Simulation summary

| compound | symmetry | system | theory | remark | result | measured |
|---|---|---|---|---|---|---|
| PrHS | P6_3/mmc, hexagonal | - | r²SCAN | - | bulk modulus 87 GPa | - |
| ScAlO3 perovskite | - | - | HSE | - | calculated E_g (direct) 6.74 eV | - |
| rock-salt KF(100) with a rock-salt LiF(100) overlayer | - | - | r2SCAN+rVV10 with HSE06 band edges | - | hole barrier from LiF into KF -0.713 eV; electron barrier from KF into LiF 2.74 eV | - |
| TeO3 | P321 | - | an estimate of the branch point (r2SCAN+rVV10) | - | branch-point energy relative to the valence band maximum 3.02 eV | - |
| cubic NbC(100)/trigonal PtSe2(0001) junction | - | - | r2SCAN+rVV10 | - | separation work 0.959 J m-2; shortest interfacial contact distance 2.79 Å; junction contact potential -1.23 eV | - |
| P63/mmc C(0001) on P63/mmc K3Sb(0001) | - | - | r2SCAN+rVV10 | - | shortest interfacial contact distance 2.95 Å; dipole-induced potential shift at the interface 1.69 eV | - |
| P63/mmc Ti(10-10) on P-4m2 HgCdTe2(001) [zincblende (100)] | - | - | r2SCAN+rVV10 | - | shortest interfacial contact distance 2.75 Å; dipole-induced potential shift at the interface -0.570 eV | - |
| cubic RbCl(110)/cubic Si(110) junction, lattice match 2 | - | - | r2SCAN+rVV10 | - | separation work 0.382 J m-2; shortest interfacial contact distance 2.26 Å; dipole-induced potential shift at the interface -2.49 eV | - |
| trigonal MgO2H2(0001)/trigonal MgCl2(0001) junction | - | - | r2SCAN+rVV10 | - | separation work 0.190 J m-2; shortest interfacial contact distance 2.41 Å; dipole-induced potential shift at the interface 0.0332 eV | - |
| MnFe4CoRh2 | P4mm, tetragonal | - | r²SCAN | - | mean atomic volume 13 Å^3/atom | - |
| perovskite YScO3(001) with an orthorhombic LaScO3(001) overlayer, lattice match 2 | - | - | r2SCAN+rVV10 with HSE06 band edges | - | hole barrier from LaScO3 into YScO3 -0.207 eV; electron barrier from YScO3 into LaScO3 -0.671 eV | - |
| ErZrIr6 | P4/mmm, tetragonal | (113)-oriented surface | r²SCAN | - | work function φ 4.3 eV | - |
| tetragonal ZnF2(101) with a cubic TiIr3(111) overlayer, lattice match 2 | - | - | r2SCAN+rVV10 with HSE06 band edges | this method failed a lab check: a barrier's change between two metals on one substrate | E_c − E_F at the interface 2.15 eV; E_F − E_v at the interface 4.00 eV | - |
| KTaO3 | R-3, rhombohedral | - | a fit to the RPA's screening (on r2SCAN's bands) | - | screening parameter 1.36 Å⁻¹ | - |
| BeTe(001) covered by Sc3Si5 | - | - | r²SCAN | - | interface energy per unit area 0.174 J m-2 | - |
| cubic NaBr(100)/cubic GaSb(100) junction, lattice match 2 | - | - | r2SCAN+rVV10 | - | separation work 0.362 J m-2; shortest interfacial contact distance 3.16 Å; dipole-induced potential shift at the interface -0.924 eV | - |
| Ta5Ga2N | I4/mmm, tetragonal | - | r²SCAN | - | mean atomic volume 16 Å^3/atom | - |
| tetragonal SnO2(110)/monoclinic Ag2SiS3(001) junction | - | - | r2SCAN+rVV10 | - | separation work 0.501 J m-2; shortest interfacial contact distance 2.28 Å; dipole-induced potential shift at the interface 0.387 eV | - |
| C15 YNi2(110)/cubic BeS(110) junction | - | - | r2SCAN+rVV10 | this method failed a lab check: work of separation | separation work 1.80 J m-2 | - |
| Ca3MgHf3ZrO12 | P41 | - | r²SCAN | - | E_form -3.6 eV/atom | - |
| tetragonal ZnP2(001) with a cubic LiCl(100) overlayer | - | - | r2SCAN+rVV10 with HSE06 band edges | - | hole barrier from LiCl into ZnP2 -2.79 eV; electron barrier from ZnP2 into LiCl 2.98 eV | - |
| cubic NaCl(100)/orthorhombic BaTiO3(100) junction | - | - | r2SCAN+rVV10 | - | separation work 1.13 J m-2; shortest interfacial contact distance 2.50 Å; dipole-induced potential shift at the interface -0.0809 eV | - |
| cubic Ti2C(111)/orthorhombic AlGaN2(010) [wurtzite (10-10)] junction | - | - | r2SCAN+rVV10 | this method failed a lab check: work of separation | separation work 4.12 J m-2 | - |
| cubic NbRuSb(110) with a hexagonal NbN(10-10) overlayer | - | - | r2SCAN+rVV10 with HSE06 band edges | this method failed a lab check: a barrier's change between two metals on one substrate | E_c − E_F at the interface 0.224 eV; E_F − E_v at the interface 0.770 eV | - |
| ErPt6Ga | P4/mmm, tetragonal | - | r²SCAN | - | bulk modulus 215 GPa | - |
| Si0.34375Ge0.65625/Si on Si(110) | - | - | HSE06 with spin–orbit coupling | - | electron barrier from Si0.34375Ge0.65625 into Si -0.130 eV; hole barrier from Si0.34375Ge0.65625 into Si 0.712 eV; calculated band gap of Si0.34375Ge0.65625 0.541 eV; calculated band gap of Si 1.12 eV | - |
| ZnS(110) covered by Mg | - | - | r2SCAN with HSE06 band edges | this method failed a lab check: a barrier's change between two contacts on one III–V crystal; this method failed a lab check: a barrier's change between two nitrides or other such compounds on Si or Ge | E_c − E_F at the interface 1.18 eV; E_F − E_v at the interface 2.18 eV | Mg on ZnS: Schottky barrier for electrons 0.82 eV (300 K, n-type; average where reported values spread) |
| InAs(110) covered by ZrGe2 | - | - | r²SCAN | - | interface energy per unit area 0.180 J m-2 | - |
| cubic CaS(100)/tetragonal AgLaOS(102) junction | - | - | r2SCAN+rVV10 | - | separation work 1.09 J m-2; shortest interfacial contact distance 2.26 Å; dipole-induced potential shift at the interface -0.433 eV | - |
| Ba3Al on top of a-HfO2 | - | - | r2SCAN with HSE06 band edges | a learned potential made the glass; doubtful | E_F − E_v at the interface 4.67 eV | - |
| β-Ga2O3/β-Al0.75In0.5Ga0.75O3 on β-Al0.75In0.5Ga0.75O3(001) | - | - | a dielectric-dependent hybrid with spin–orbit coupling | - | electron barrier from β-Ga2O3 into β-Al0.75In0.5Ga0.75O3 0.150 eV; calculated band gap of β-Ga2O3 4.80 eV; calculated band gap of β-Al0.75In0.5Ga0.75O3 4.94 eV | - |
| γ′-Cu3Al(100)/B2 YAg(111) junction | - | - | r2SCAN+rVV10 | - | separation work 2.49 J m-2; shortest interfacial contact distance 2.60 Å; junction contact potential 1.54 eV | - |